Computed values

Ge₃S₄Se₄Si (space group P1) | r²SCAN+D3(BJ) | average electron effective mass 0.91 m₀
BiSb₃Sc₄ (space group Cmmm) | r²SCAN (remark: without LO-TO splitting) | highest Γ-point phonon frequency 242 1/cm
NS2O (space group P-1) | r²SCAN+D3(BJ) (remark: doubtful) | cell volume per atom 18.4 Å3/atom
AlCo₃W₂ (space group Cmmm) | GGA-PBEsol | Debye temperature derived from elastic moduli 438.2 K